Calculated properties

Formula; Space group; Case; Method; Result
orthorhombic NiGe; Pnma; (001) surface, 11.7 Å film; PBE; "average nearest-neighbour interatomic distance 2.361 Å; film thickness (nucleus to nucleus) 10.52 Å; separation of the closest pair of atoms 2.344 Å"
ordered Hf0.5Zr0.5Si; Pmc21, #26; (010) face, 15.9 Å film; PBE; "average nearest-neighbour interatomic distance 2.583 Å; film thickness (nucleus to nucleus) 14.80 Å; separation of the closest pair of atoms 2.425 Å"
intermetallic NbMo; Cmmm, #65; (100) face, 9.6 Å film; PBEsol; "average nearest-neighbour interatomic distance 2.680 Å; film thickness (nucleus to nucleus) 7.918 Å; separation of the closest pair of atoms 2.620 Å"
O3-NaCoO2; R-3m, #166; (11-20) face, 5.9 Å film; PBE; "average nearest-neighbour interatomic distance 1.981 Å; film thickness (nucleus to nucleus) 5.024 Å; separation of the closest pair of atoms 1.837 Å"
Al; Fm-3m, #225; (111) face, 9.3 Å film; PBE; "average nearest-neighbour interatomic distance 2.850 Å; film thickness (nucleus to nucleus) 7.013 Å; separation of the closest pair of atoms 2.846 Å"
PbSnS2; Pmc21; (110) surface, 5.9 Å film; PBE; "average nearest-neighbour interatomic distance 2.638 Å; film thickness (nucleus to nucleus) 5.668 Å; separation of the closest pair of atoms 2.573 Å"
Bi1 Sb1 Se1 Te2; Pm, #6; free-standing 2D crystal, 2 layers; PBE+D3(BJ); "average nearest-neighbour interatomic distance 2.957 Å; vertical distance between the top and bottom atoms 17.34 Å; average layer-to-layer distance 9.941 Å"
intermetallic Co2Cu; P2/m, #10; (001) face, 18.2 Å film; PBEsol; "average nearest-neighbour interatomic distance 2.414 Å; film thickness (nucleus to nucleus) 16.24 Å; separation of the closest pair of atoms 2.340 Å"